orthorhombic NiAsSe (Immm, #71), on the lattice of NiAsTe | PBEsol | DOS near E_F (about ±0.2 eV): 0.660 states/eV per atom
NbTaCSi (R3m), at 10 GPa | LDA | DOS near E_F (about ±0.2 eV): 0.651 states/eV per atom | mean Fermi velocity ⟨v_F⟩: 4.970 10⁵ m/s
Ta4NbC5 (R-3m), +1% biaxial strain in the (0001) plane | LDA | DOS near E_F (about ±0.2 eV): 0.349 states/eV per atom | strain energy: 4.207 meV per atom | mean biaxial stress (tension positive): 6.304 GPa
L12 Ag₃Au (Pm3̄m, #221) | rSCAN | DOS near E_F (about ±0.2 eV): 0.247 states/eV per atom